Simulation summary

r²SCAN run on iridium (Fm-3m, No. 225), (100) equi-biaxial tensile straining with free Poisson relaxation perpendicular to the plane (remark: past the first instability in r2SCAN) finished: strain energy (at 8% biaxial strain) = 298.6 meV/atom, strain energy (at 10% biaxial strain) = 432.3 meV/atom, strain energy (at 11.2% biaxial strain) = 513.0 meV/atom, strain energy (at 12% biaxial strain) = 572.6 meV/atom, strain energy (at 12.5% biaxial strain) = 607.0 meV/atom, strain energy (at 13% biaxial strain) = 640.2 meV/atom
r2SCAN with semicore states run on amorphous indium-zinc oxide (5:1 In:Zn), O atom (bonded to 4 In at 2.07 to 2.28 Å), quenched sample no. 2, free of defects (remark: such values missed their lab check; a learned potential made the glass) finished: quadrupole coupling C_Q of ¹⁷O = 3.86 MHz
rev-vdW-DF2 run on SiH2Cl2* on Si-terminated TiSi2(021) (C49 phase, cell with a < c < b) (remark: some starts fell apart, so it may be short-lived) finished: Cl-Si bond length within the adsorbate = 2.06 Å, Si-H bond length within the adsorbate = 1.48 Å
RPBE//rev-vdW-DF2 run on Al(CH3)Cl2(a) → Al(CH3)Cl(a) + Cl(a) on the Ni(111) facet (remark: this method puts whole depositions too far uphill; a bond is so stretched that an adsorbate may be little more than its pieces) finished: reaction energy (each species adsorbed separately) = -0.20 eV
PBE0-D3(BJ)/SMD//B3LYP-D4 run on H2F3⁻-mediated cleavage of the Si-O bond of Si(OH)3-OH in water, extra explicit waters: 3, etchant: 1 M, mechanism: associative (remark: this method missed its lab check) finished: Gibbs energy of the reactant complex relative to the separated reactants (25 °C) = 9.1 kJ/mol, Gibbs energy of the first transition state relative to the separated reactants (Si-F forms and H transfer, 25 °C) = 54.4 kJ/mol, Gibbs energy of the intermediate relative to the separated reactants (adduct, 25 °C) = 22.3 kJ/mol, Gibbs energy of the second transition state relative to the separated reactants (Si-O breaks, 25 °C) = 29.2 kJ/mol, Gibbs energy of the product complex relative to the separated reactants (25 °C) = -12.8 kJ/mol
LAK + Boltzmann transport with a constant mean free path run on FeSi-type rhenium monosilicide, cell and coordinates from the r²SCAN meta-GGA (remark: not checked against measurements) finished: transverse orbital magnetoresistance Δρ/ρ (averaged over three axes, with field times mean free path at 100 T nm) = 0.51 %, transverse orbital magnetoresistance Δρ/ρ (averaged over three axes, with field times mean free path at 1000 T nm) = 25 %, longitudinal orbital magnetoresistance Δρ/ρ (averaged over three axes, with field times mean free path at 100 T nm) = 0.15 %, longitudinal orbital magnetoresistance Δρ/ρ (averaged over three axes, with field times mean free path at 1000 T nm) = 7.2 %
HSE06 on r2SCAN geometries run on amorphous InGaZnO4 (cooled at 3 K/ps), In atom (neighbours O at 2.08, 2.08, 2.18, 2.18 and 2.25 Å; nearest metal Zn at 2.96 Å; 3.48 Å from the defect) at an O vacancy (charge +2; the missing O was bonded to 2 In and 1 Ga; nearest metals In at 2.5 Å, In at 2.6 Å, Ga at 2.6 Å, Ga at 3.2 Å and Zn at 3.2 Å) (remark: such values missed their lab check, which had only other elements; a learned potential made the glass) finished: quadrupole coupling C_Q of ¹¹⁵In = -324 MHz, field-gradient asymmetry η = 0.85
transition-state theory on ωB97M-V//r2SCAN+rVV10 with a CCSD(T) cluster correction run on OH-terminated α-cristobalite SiO2(101) (4.9 single silanols/nm²), etch step (*CH2)(*O)2SiF + H(g) → (*O)2SiF• + *CH3 (H• breaking the Si-C back bond, from the C side; CH2 in place of one of the site's O neighbours), periodic surface cell, 1.63 nm² in area (remark: this method missed its lab check on barriers; semilocal DFT tends to lower or remove radicals' barriers) finished: log10 of the rate of crossing the barrier in s⁻¹ (from the gas at 1 Torr, per free site, 25 °C) = -21.5, log10 of the rate of crossing the barrier in s⁻¹ (from the gas at 1 Torr, per free site, 250 °C) = -10.1, log10 of the rate of crossing the barrier in s⁻¹ (from the gas at 1 Torr, per free site, 600 °C) = -4.1
r2SCAN+rVV10 run on organosilicate glass (SiCOH) with one methyl group to three Si (modelled as Si30C10O55H30), reaction Si-O + H2O → Si-OH + H-O of one molecule with one Si-O bond, at one 1.64 Å bond picked for a low transition state, with the attacked Si bonded to 3 O and 1 C, and the leaving O to 2 Si at an angle of 124° to the bond, before the molecule comes (remark: the glass is a bond-switching model) finished: Bader charge of the attacked Si = 3.15 e, Bader charge of the leaving O = -1.63 e
r²SCAN run on amorphous 2:1:1 indium-gallium-zinc oxide, O atom (bonded to 3 In and 1 Ga at 1.87 to 2.34 Å), quenched sample no. 6, free of defects (remark: such values missed their lab check; a learned potential made the glass) finished: quadrupole coupling C_Q of ¹⁷O = -3.58 MHz, field-gradient asymmetry η = 0.06
HSE06 run on elemental silicon, carbon–platinum complex (C_{i}–Pt_{Si}), charge +1, spin 1/2, about Cs symmetry, nucleus: C with 3 Si at 1.81 to 1.84 Å, part of the defect and with the most spin finished: isotropic ¹³C hyperfine coupling a = 57.3 MHz, axial ¹³C hyperfine coupling b (A∥ = a + 2b) = 49.0 MHz, net spin on the atom (in its Voronoi cell) = 0.564 electrons, net s spin on the atom (in its PAW sphere) = 0.018 electrons, net p spin on the atom (in its PAW sphere) = 0.283 electrons
PBE0-D3(BJ)//ωB97X-D3(BJ) run on unimolecular gas-phase decomposition of RuCl2(CO) to RuCl2 + CO (remark: not checked against measurements) finished: bond dissociation energy at 0 K = 1.45 eV